Computed values

Calculations on the F_O defect in amorphous InGaZnO4 with a low mass density of 4.75 g cm⁻³ (O site originally coordinated by Ga (1.82 Å) and two In (2.15 and 2.16 Å)) with DD-PBE0 (remark: a learned potential made the glass; not checked against measurements; one site in one model) yield a reaction energy ΔE for V_O (charge 0) + ½F2 → filled site (charge +1) with E_F at the conduction band minimum (negative if favourable) of -3.71 eV and a reaction energy ΔE for V_O (charge +2) + ½F2 → filled site (charge +1) with E_F at the conduction band minimum (negative if favourable) of -5.54 eV.